Crystal	Symmetry	System	Theory	Mean lattice thermal conductivity at 300 K by the Boltzmann equation in a learned potential, with one element's mass changed [W/(m K)]	Lattice thermal conductivity in its best direction at 300 K by the Boltzmann equation in a learned potential, with one element's mass changed [W/(m K)]	Lattice thermal conductivity in its worst direction at 300 K by the Boltzmann equation in a learned potential, with one element's mass changed [W/(m K)]	Ratio of the best direction's lattice thermal conductivity to the worst's at 300 K by the Boltzmann equation in a learned potential, with one element's mass changed	Mean lattice thermal conductivity with one isotope of each element at 300 K by the Boltzmann equation in a learned potential, with one element's mass changed [W/(m K)]	Mean width of the phonons, as a share of their frequency, at 300 K by the Boltzmann equation in a learned potential, with one element's mass changed [%]
Mg2TeO5	C2/c, #15	temperature: 300, mass of: Mg, mass: 65.4	Boltzmann equation in PET-MAD, on a structure that the potential relaxed and DFT didn't, with Mg's mass set to 65.4	8.04	9.39	7.34	1.28	8.16	1.64
Cu2ZnSnS4 (CZTS)	I-4, #82	temperature: 300, mass of: Cu, mass: 54.7	Boltzmann equation in PET-MAD, on a structure that the potential relaxed and DFT didn't, with Cu's mass set to 54.7	7.74	7.91	7.65	1.03	7.81	3.20
Y6WO12	R-3, #148	temperature: 300, mass of: Y, mass: 140.1	Boltzmann equation in PET-MAD, on a structure that the potential relaxed and DFT didn't, with Y's mass set to 140.1	3.89	4.80	3.44	1.40	3.90	2.58